Simulation summary

HSE06 predicts that carbon at the oxygen position complexed with fluorine at the oxygen position (C_O–F_O) in HfO2 (Pca21, #29) (charge +2, spin 1/2, on the O site with 3 Hf at a mean 2.10 Å and the O site with 3 Hf at a mean 2.10 Å, about C1 symmetry, nucleus: F with 3 Hf at 2.15 to 2.43 Å, part of the defect, 2.76 Å from the atom with the most spin) (remark: the electron may be partly the host's own; in a test radical the isotropic part was over 25% off the all-electron value) has an isotropic ¹⁹F hyperfine coupling a of 61.6 MHz and an axial ¹⁹F hyperfine coupling b (A∥ = a + 2b) of 18.2 MHz.